a learned potential, which relaxed it where DFT didn't gives monoclinic LaBiNi₂O₆ (Pc) a volume, as a learned potential alone relaxes it of 11.77 Å³ per atom, a formation energy, as a learned potential alone relaxes it of -1.782 eV per atom and an energy above rivals, as a learned potential alone relaxes it of 29 meV per atom.

the learned potential PET-MAD, at its own relaxed structure and not DFT's predicts that tetragonal LiRh₂GaP (I4mm) has a volume, as a learned potential alone relaxes it of 15.72 Å³ per atom, a formation energy, as a learned potential alone relaxes it of -0.726 eV per atom and an energy above rivals, as a learned potential alone relaxes it of 75 meV per atom.

a learned potential, which relaxed it where DFT didn't predicts that Ca2Fe3O8 (R-3m) has a volume, as a learned potential alone relaxes it of 11.37 Å³ per atom, a formation energy, as a learned potential alone relaxes it of -1.963 eV per atom and an energy above rivals, as a learned potential alone relaxes it of 108 meV per atom.

the learned potential PET-MAD, at its own relaxed structure and not DFT's predicts that BeCl2 (P-4m2) has a volume, as a learned potential alone relaxes it of 32.21 Å³ per atom, a formation energy, as a learned potential alone relaxes it of -1.630 eV per atom and an energy above rivals, as a learned potential alone relaxes it of 22 meV per atom.

a learned potential, which relaxed it where DFT didn't predicts that tetragonal CeCo₂Ga₇ (I4/mmm) has a volume, as a learned potential alone relaxes it of 16.91 Å³ per atom, a formation energy, as a learned potential alone relaxes it of -0.373 eV per atom and an energy above rivals, as a learned potential alone relaxes it of 85 meV per atom.

a learned potential, which relaxed it where DFT didn't gives YPtGe (P-6m2) a volume, as a learned potential alone relaxes it of 19.29 Å³ per atom, a formation energy, as a learned potential alone relaxes it of -1.156 eV per atom and an energy above rivals, as a learned potential alone relaxes it of 49 meV per atom.

a learned potential, which relaxed it where DFT didn't predicts that La4Au9Ge (Amm2) has a volume, as a learned potential alone relaxes it of 22.53 Å³ per atom, a formation energy, as a learned potential alone relaxes it of -0.662 eV per atom and an energy above rivals, as a learned potential alone relaxes it of 80 meV per atom.

the learned potential PET-MAD, at its own relaxed structure and not DFT's gives monoclinic CaB₄O₇ (Cm) a volume, as a learned potential alone relaxes it of 7.89 Å³ per atom, a formation energy, as a learned potential alone relaxes it of -2.693 eV per atom and an energy above rivals, as a learned potential alone relaxes it of 118 meV per atom.

a learned potential, which relaxed it where DFT didn't predicts that cubic KNaO (P4̄3m) has a volume, as a learned potential alone relaxes it of 17.55 Å³ per atom, a formation energy, as a learned potential alone relaxes it of -1.250 eV per atom and an energy above rivals, as a learned potential alone relaxes it of 61 meV per atom.

a learned potential, which relaxed it where DFT didn't predicts that cubic MnPdAs (F4̄3m) has a volume, as a learned potential alone relaxes it of 17.49 Å³ per atom, a formation energy, as a learned potential alone relaxes it of -0.375 eV per atom and an energy above rivals, as a learned potential alone relaxes it of 60 meV per atom.

the learned potential PET-MAD, at its own relaxed structure and not DFT's predicts that Ti4Nb4N (P42/mnm) has a volume, as a learned potential alone relaxes it of 16.03 Å³ per atom, a formation energy, as a learned potential alone relaxes it of -0.432 eV per atom and an energy above rivals, as a learned potential alone relaxes it of 60 meV per atom.

the learned potential PET-MAD, at its own relaxed structure and not DFT's gives monoclinic Hf₂SbTe₅I (C2/m) a volume, as a learned potential alone relaxes it of 34.94 Å³ per atom, a formation energy, as a learned potential alone relaxes it of -0.747 eV per atom and an energy above rivals, as a learned potential alone relaxes it of 30 meV per atom.

a learned potential, which relaxed it where DFT didn't predicts that cubic SmHg₃ (Pm3̄m) has a volume, as a learned potential alone relaxes it of 23.84 Å³ per atom, a formation energy, as a learned potential alone relaxes it of -0.465 eV per atom and an energy above rivals, as a learned potential alone relaxes it of 60 meV per atom.

a learned potential, which relaxed it where DFT didn't predicts that monoclinic ordered Na₀.₅Li₁.₅CuN (Pm) has a volume, as a learned potential alone relaxes it of 12.48 Å³ per atom, a formation energy, as a learned potential alone relaxes it of -0.193 eV per atom and an energy above rivals, as a learned potential alone relaxes it of 56 meV per atom.

the learned potential PET-OMATPES, at its own relaxed structure and not DFT's gives monoclinic Na₂NiO₂ (C2/m) a volume, as a learned potential alone relaxes it of 11.50 Å³ per atom, a formation energy, as a learned potential alone relaxes it of -1.407 eV per atom and an energy above rivals, as a learned potential alone relaxes it of 13 meV per atom.

the learned potential PET-MAD, at its own relaxed structure and not DFT's predicts that MgTc2C (P63/mmc) has a volume, as a learned potential alone relaxes it of 12.97 Å³ per atom, a formation energy, as a learned potential alone relaxes it of 0.152 eV per atom and an energy above rivals, as a learned potential alone relaxes it of 205 meV per atom.